SnSO5 in C2/c, #15 by MACE-MPA-0 (machine-learned potential) => formation energy -1.6 eV per atom
AlIn2B3P3Sb3 in P31m by PBEsol+D3(BJ) => formation energy 0.1 eV per atom
Mo2VSe6 in Cm by HSE06 hybrid DFT (remark: doubtful: it includes the strain energy of another functional's geometry) => formation energy -0.7 eV per atom
Zr2TiSe6 in P-31m by DFT-LDA (remark: doubtful: it includes the strain energy of another functional's geometry) => formation energy -1.3 eV per atom
iridium palladium telluride (IrPd2Te6) in P-31m, #162 by MACE-MPA-0 (machine-learned potential) => formation energy -0.4 eV per atom
barium strontium oxide (Ba2SrO3) in Fddd, #70 by HSE06 hybrid DFT (remark: doubtful: it includes the strain energy of another functional's geometry) => formation energy -2.6 eV per atom
Mg-La-Ag compound MgLaAg2 in P6_3/mmc, #194 by DFT (PBEsol) => formation energy -0.3 eV per atom
Sc6AlN7 in C2/m by DFT (PBEsol) => formation energy -1.9 eV per atom
Hf-Ir-Rh-Al compound Hf3Ir2RhAl3 in P-62m, #189 by DFT-LDA (remark: doubtful: it includes the strain energy of another functional's geometry) => formation energy -0.9 eV per atom
Ti-Fe-Ga compound Ti3Fe2Ga in P4/mmm, #123 by DFT (PBEsol) => formation energy -0.4 eV per atom
Zr-Co-Ag compound Zr4CoAg in P4/mcc, #124 by r2SCAN+rVV10 => formation energy -0.1 eV per atom
CsRbNa2Cd2O4 in C2, #5 by r2SCAN meta-GGA => formation energy -1.3 eV per atom